{"formula": "Si dangling bond (backed by three O) with B in place of the Si near the interface of nitrided SiO2 on Si(001)", "case": "at a depth of 5.9 Å in amorphous SiO2 from interface 1", "xc": "HISS", "remark": "one site in one model; shallow levels aren't counted", "single stable charge state over the full range of EF in the Si gap [e]": 0.00}
{"formula": "interstitial oxygen near the interfaces of a Hf0.5Zr0.5O2/SiO2 bilayer dielectric on Si(001)", "case": "1.9 Å into the amorphous Hf0.5Zr0.5O2 from interface 3, the second interface of SiO2 with Hf0.5Zr0.5O2, bonded to 1 Hf + 1 O + 1 Zr at charge 0, bonded to 1 Hf + 1 Zr at charge -2", "xc": "TASK", "remark": "one site in one model; shallow levels aren't counted; includes a wider rearrangement of the stack; the defect moves or rebonds away from this site; its depth differs with its charge", "single stable charge state over the full range of EF in the Si gap [e]": -2}
{"formula": "O vacancy near the interface of Al2O3/SiO2 on the Si(001) substrate", "case": "depth 2.6 Å in a-SiO2 from interface 4, the lower face of Si(001), with 2 Si nearest neighbours", "xc": "hybrid DFT (HSE06)", "remark": "one site in one model; shallow levels aren't counted", "single stable charge state over the full range of EF in the Si gap [e]": 0.00}
{"formula": "Si DB (back bonds: 2 Si, 1 O) + Br near the HfO2/Si(001) interface", "case": "top interface HfO2/Si(001), no. 1, 0.5 Å on the Si side", "xc": "HISS", "remark": "one site in one model; shallow levels aren't counted; a lower structure may be missing; the passivant also bonds to other atoms", "single stable charge state over the full range of EF in the Si gap [e]": 0.00}